First-principles data

r2SCAN+rVV10 predicts that initially bare Ag(111), after adsorbing 13.9 S per nm² (0.86 nm² cell) (remark: a rebuilt layer, which a real surface needn't reach; from a provisional projection) has an avg. S-Ag ICOHP (added S bonded to 5 Ag, ≥1 of them over 0.6 Å above it) of -1.36 eV and an ICOBI_avg(S–Ag) for introduced S bound to 5 Ag (the highest of them more than 0.6 Å above that S) of 0.23.